{"formula": "Cs2LiIr(CN)6", "sg": "Fm-3m", "xc": "r²SCAN", "remark": "has imaginary modes; without LO-TO splitting", "highest phonon wavenumber at q = 0 (without LO–TO splitting) [cm-1]": 2242}